r²SCAN predicts that an O atom (bonded to 1 In, 1 Ga and 2 Zn; 3.73 Å from the defect) at interstitial H (charge -1; as a hydroxyl; nearest metals Zn at 2.3 Å, Zn at 2.5 Å, In at 2.6 Å, In at 2.6 Å and Ga at 3.0 Å) in InGaZnO4 quenched into the amorphous state at 3 K ps⁻¹ (remark: such values missed their lab check; a learned potential made the glass; it may ionize in a larger cell; metals trap two of the electrons, and in HSE06 such forms are almost never as stable as charge +1) has an oxygen-17 quadrupolar coupling C_Q of -3.60 MHz and a quadrupole asymmetry parameter η of 0.70.